Simulation summary

Compound  Space group  System  Method  Remark  Result
HfPbSi2O8  No. 47  -  SevenNet-l3i5 (machine-learned potential)  -  volume 11.0 A^3/atom
Mg2CdZnO4  No. 123  uniaxial [110] strain of +1%  GGA-PBE  -  strain averaged over the two transverse directions -0.267 %
RuMn3O8  No. 6  under uniaxial strain of +1.6% in the [100] direction, other dimensions fixed  MS2  not the ground state  net magnetization 0.75 Bohr magnetons per atom
La2ScTiO6  No. 123  -  GGA-PBE  doubtful  electronic density of states near the Fermi level (within about 0.2 eV) 0.423 states/eV per atom; spin polarisation near the Fermi level 21.11 %